## gas-phase EI fragmentation W(CF3)Cl5 + e⁻ → [W(CF3)Cl4]⁺ + Cl + 2e⁻
r2SCAN-D4//ωB97X-D3(BJ) results
remark: not checked against measurements
thermochemical threshold Eth(0 K): 10.64 eV

## intermediate in the aqueous cleavage of the Ge-Ge bond of Ge(GeH3)(OH)2-GeH3 (a cluster model of germanium) by two HF, 3 further explicit waters, etchant at 1 mol/L, its parts already together, associative path; at this point: adduct
B3LYP-D4/C-PCM results
distance between the central Ge and the leaving Ge: 2.444 angstrom
Ge–F bond distance (new bond): 1.965 angstrom
angle between the newly bound group and the leaving group at the reaction center: 91 deg

## gas-phase negative ion formation via e⁻ + SiCl2(C2H4) → SiCl(C2H4)⁻ + Cl
PBE0-D3(BJ)//ωB97X-D3(BJ) results
remark: not checked against measurements
thermochemical threshold Eth(0 K): 2.32 eV

## reaction Ru(EtCp)(dmpd)* → Ru(CH3C(CH)CHC(CH2)CH3)(EtCp)* + H* on Ru(0001) precovered with 10.1 H per nm², 1.59 nm² cell, dmpd: 2,4-dimethylpentadienyl
optB88-vdW//rev-vdW-DF2 results
remark: the same calculation in rev-vdW-DF2 missed its lab check on clean surfaces' barriers; the search may have missed a lower arrangement of the layer; any barrier to entering the layer is left out
saddle-point energy with respect to the gaseous reactant: -0.52 eV

## N-decorated O vacancy near the interface of amorphous HfO2 on amorphous InGaZn4O7, depth in a-InGaZn4O7 = 6.7 Å, relative to interface 1
HSE06 results
remark: one site in one model; includes a wider rearrangement of the stack; not checked against measurements
nitrogen binding energy (positive when bound, relative to the free atom) for a charge-conserving reaction at q = +1: 3.97 eV

## cleavage of the In–N bond by H3PO4 in water for the InCl2(H2O)-NH2 cluster model of InN, 1 M etchant, 3 more waters treated explicitly, bond from the metal to the incoming group forms first
PBE0-D3(BJ)/SMD//B3LYP-D4 results
remark: this method missed its lab check; the change with temperature is unreliable; the metal has fewer neighbors than in many solids, so may react far more easily than its film; the metal may hold too few waters; ωB97M-V's barriers on metals are below measured ones
log₁₀(k_TST/s⁻¹) per bond (80 °C, [etchant] = 1 M): 3.5
log₁₀(k_TST/s⁻¹) per bond (160 °C, [etchant] = 1 M): 5.2

## the aqueous equilibrium [Sn(H2O)5]²⁺ + F⁻ ⇌ [SnF(H2O)3]⁺ + 2 H2O
PBE0-D3(BJ)/SMD//B3LYP-D4 with 12 explicit outer waters results
remark: the same calculation in ωB97M-V/SMD missed its lab check; the method's mean absolute error on like measurements is 2.2 log units
lg K for complex formation at 25 °C: 4.6

## the aqueous cleavage of the Ge-S bond of Ge(OH)3-SGeH3 (a cluster model of sulfur-passivated germanium) by HCl, 3 further explicit waters, etchant at 1 mol/L, its parts already together, an alternative to the lowest path found, direct path with no adduct
r2SCAN-D4/SMD//B3LYP-D4 results
remark: this method missed its lab check
Gibbs free energy barrier at 25 °C (largest rise from the reactants or any preceding minimum): 69.6 kJ mol⁻¹